DFT results

| Crystal | Space group | Case | Theory | Remark | Result |
|---|---|---|---|---|---|
| Au | Fm-3m | Mn on Au's site at the 1/2⟨110⟩ edge dislocation, Burgers vector 1/2⟨110⟩, line along ⟨112⟩, glide plane (111), one defect per 10.0 Å of line | PBEsol | - | distance between Mn and its closest neighboring atom in the bulk 2.85 Å; Löwdin atomic charge on Mn (bulk) 0.52 e; m_Hirshfeld(Mn) in the bulk 3.99 μB |
| Mn_i in amorphous Si3N4 | - | charge +3, mean over cells' lowest sites | r²SCAN | this method missed its lab check; a learned potential made the glass; charge or spin leaves the guest in some cells; the guest binds to a flaw of the glass in some cells | NN distance around Mn 1.93 Å |
| Ge (germanium) | Fd-3m | Ge-site Mn impurity at the 90-degree Shockley partial dislocation, Burgers vector 1/6⟨112⟩, line along ⟨110⟩, glide plane (111), core structure: glide set, with the double-period reconstruction, one defect per 16.1 Å of line | r²SCAN | - | nearest-neighbor distance of Mn in bulk, q = -2 2.44 Å; net charge on the manganese atom from Löwdin population analysis, for the bulk defect with total charge -2 1.01 e; Hirshfeld μ(Mn), bulk site, charge state -2 4.19 μB |